Calculated properties

r2SCAN meta-GGA predicts that hexagonal Hf3Re3Si2C (P-62m, #189) has a volume of 14.6 Å³ per atom.

r²SCAN+rVV10 predicts that rhombohedral Na3Mg2PBr4 (R-3m, #166) has a volume of 25.3 Å³ per atom.

r2SCAN meta-GGA gives triclinic LaCuSeS (P1, #1) a volume of 21.9 Å³ per atom.

optB86b-vdW predicts that monoclinic Ga2SnCl8 (C2/m, #12) has a volume of 28.5 Å³ per atom.

r²SCAN+rVV10 gives cubic Cs2RbInBr6 (Fm-3m, #225) a volume of 39.5 Å³ per atom.

r2SCAN meta-GGA gives monoclinic Pa4U (C2/m, #12) a volume of 23.9 Å³ per atom.

DFT (PBE) gives rhombohedral Ni8Zn2Al3Si3 (R3, #146) a volume of 12.0 Å³ per atom.

r²SCAN+U gives tetragonal Sr2CrRuO6 (I4/m, #87) a volume of 11.8 Å³ per atom.

r²SCAN+rVV10 gives monoclinic Mo2(OH)Cl5 (Pm, #6) a volume of 20.7 Å³ per atom.

HSE06 hybrid DFT gives chalcopyrite lithium gallium telluride a volume of 30.1 Å³ per atom.

r²SCAN+U gives CsCo2F7 (I4/mcm) a volume of 15.0 Å³ per atom.

DFT (PBE) predicts that Mg11Bi8 (P-3m1) has a volume of 29.8 Å³ per atom.